DFT results

Co3Pd2Ni3 (space group R3m), (11-20) surface, 5.1 Å film | EAM (force field) | surface energy γ 1.92 J/m^2
moly disilicide(001) surface (space group Pnma), 4.2 Å film | DFT-LDA (remark: doubtful: it includes the strain energy of another functional's geometry) | surface energy γ 2.96 J/m^2
CsSrCl3 (space group P4/mbm), (100) surface, 11.6 Å film | BLYP | surface energy γ 0.24 J/m^2
CoMn8(101) surface (space group I4/mmm), 12.5 Å film | DFT (PBEsol) (remark: doubtful) | surface energy γ 3.39 J/m^2
Ir4Sc2Mg2B(101) surface (space group I4/mmm), 18.7 Å film | DFT (r2SCAN) | surface energy γ 1.62 J/m^2
AuPd2Sc3Mg3(10-10) surface (space group P-62m), 18.7 Å film | DFT-LDA (remark: doubtful: it includes the strain energy of another functional's geometry) | surface energy γ 1.31 J/m^2
ZrIn2Al (space group I4/mmm), (100) surface, 4.1 Å film | r2SCAN+D3(BJ) | surface energy γ 1.55 J/m^2
lithium hexahydridoplatinate(IV) (space group Fm-3m), (111) slab, 15.3 Å film | PET-OMat-S (machine-learned potential) | surface energy γ 0.11 J/m^2
TiSc4N5(110) surface (space group I4/mmm), 8.8 Å film | DFT (PBEsol) | surface energy γ 1.31 J/m^2
Hg2CdTe3(100) surface (space group I-4m2), 4.6 Å film | DFT (r2SCAN) | surface energy γ 0.15 J/m^2
VNi3 (space group Pmmn), (100) surface, 8.1 Å film | DFT (PBEsol) | surface energy γ 2.57 J/m^2
Ta3Mo (space group Fm-3m), (110) surface, 6.9 Å film | PET-OMAD-S (machine-learned potential) | surface energy γ 2.68 J/m^2
RhNb4(10-11) surface (space group R-3m), 11.4 Å film | rev-vdW-DF2 (remark: doubtful: it includes the strain energy of another functional's geometry) | surface energy γ 2.85 J/m^2
Cu3Sn (space group P63/mmc), (10-10) surface, 14.3 Å film | MACE-MPA-0 (machine-learned potential) | surface energy γ 0.73 J/m^2
ZnCdS2(100) surface (space group Pmn21), 3.9 Å film | vdW-DF-C09 (remark: doubtful: it includes the strain energy of another functional's geometry) | surface energy γ 0.55 J/m^2
MoTa2Ti6(0001) surface (space group P-3), 11.2 Å film | N12 (remark: doubtful: it includes the strain energy of another functional's geometry) | surface energy γ 2.36 J/m^2
RhTiBaP2(100) surface (space group I-4m2), 7.9 Å film | hybrid DFT (HSE06) (remark: doubtful: it includes the strain energy of another functional's geometry) | surface energy γ 1.34 J/m^2
iron metagermanate clinopyroxene(110) surface (space group C2/c), 13.0 Å film | vdW-DF (remark: doubtful: it includes the strain energy of another functional's geometry) | surface energy γ 0.72 J/m^2
AlGa3N4(11-20) surface (space group R3m), 6.3 Å film | DFT-LDA (remark: doubtful: it includes the strain energy of another functional's geometry) | surface energy γ 2.18 J/m^2
AuKCl2(11-20) surface (space group P63/mmc), 12.4 Å film | DFT (PBEsol) | surface energy γ 0.10 J/m^2
Al3Cu2Co(11-20) surface (space group P3m1), 4.1 Å film | EAM (force field) | surface energy γ 1.51 J/m^2
CoTiGe(10-10) surface (space group P63mc), 13.7 Å film | hybrid DFT (HSE06) (remark: doubtful: it includes the strain energy of another functional's geometry) | surface energy γ 2.52 J/m^2
HfWTi2O8 (space group Cmmm), (100) surface, 9.9 Å film | hybrid DFT (HSE06) (remark: doubtful: it includes the strain energy of another functional's geometry) | surface energy γ 0.83 J/m^2
Sc2AsS(11-20) surface (space group R-3m), 3.7 Å film | r2SCAN+D3(BJ)-ATM | surface energy γ 1.31 J/m^2
TaYN2(10-10) surface (space group R-3m), 4.6 Å film | PET-OMat-S (machine-learned potential) | surface energy γ 1.89 J/m^2
Ni2ZrLaGe2(11-20) surface (space group P-3m1), 8.3 Å film | rev-vdW-DF2 (remark: doubtful: it includes the strain energy of another functional's geometry) | surface energy γ 1.75 J/m^2
MnCoPtGa (space group F-43m), (110) surface, 6.3 Å film | PET-OMat-S (machine-learned potential) | surface energy γ 1.57 J/m^2
Al4Ta2Zr(101) surface (space group I4/mmm), 8.4 Å film | r2SCAN+SOC | surface energy γ 2.07 J/m^2
GaZnAgSe3(010) surface (space group Cm), 6.0 Å film | DFT (r2SCAN) | surface energy γ 0.36 J/m^2
BiScSe3(010) surface (space group P21/m), 7.9 Å film | DFT (r2SCAN) | surface energy γ 0.49 J/m^2
SrH2PbO2Br2 (space group Cm), (010) surface, 8.1 Å film | DFT (r2SCAN) | surface energy γ 0.43 J/m^2
YCo2Si2 (space group I4/mmm), (100) surface, 7.7 Å film | SCAN+rVV10 (remark: doubtful: it includes the strain energy of another functional's geometry) | surface energy γ 2.56 J/m^2